{"formula": "In₂PBi (110) surface", "sg": "I4̄2d, tetragonal", "case": "6.7 Å film", "xc": "DFT (PBEsol)", "electron affinity [eV]": 4.48}
{"formula": "Ge2Si", "sg": "P2/m", "case": "(100) surface, 10.3 Å film, hydrogen-capped", "xc": "vdW-DF3-opt2", "electron affinity [eV]": 3.68}
{"formula": "CsCdInP₂ (100) surface", "sg": "C2/m, monoclinic", "case": "20.5 Å film", "xc": "DFT (PBEsol)", "electron affinity [eV]": 2.99}
{"formula": "orthorhombic SiP₂", "sg": "Pnma, orthorhombic", "case": "ultrathin sheet, 1 layer", "xc": "PBEsol+D3(BJ)", "electron affinity [eV]": 4.26}
{"formula": "Cu₂CdSiS₄ (100) surface", "sg": "I4̄2m, tetragonal", "case": "13.5 Å film", "xc": "DFT-LDA", "electron affinity [eV]": 5.15}
{"formula": "YS₂ (010) surface", "sg": "C2/m, monoclinic", "case": "6.4 Å film", "xc": "HSE06 hybrid DFT", "electron affinity [eV]": 2.65}
{"formula": "CaZrO3", "sg": "Cmcm", "case": "(010) surface, 5.2 Å film", "xc": "DFT-LDA", "electron affinity [eV]": 1.66}
{"formula": "KH₂NiPO₅ (100) surface", "sg": "Pmn2₁, orthorhombic", "case": "5.5 Å film", "xc": "r2SCAN meta-GGA", "electron affinity [eV]": 3.21}